First-principles data

1. Co2GaMnTi2 in R-3m, No. 166: r2SCAN ρ_calc 6.95 g cm⁻³, energy relative to competing phases 148 meV per atom, cohesive energy per atom 4.43 eV atom⁻¹, density of states at the Fermi level 0.70 per eV per atom
2. GeLuNi in Pnma, No. 62: r2SCAN ρ_calc 10.22 g cm⁻³, energy relative to competing phases -55 meV per atom, cohesive energy per atom 5.12 eV atom⁻¹, density of states at the Fermi level 0.45 per eV per atom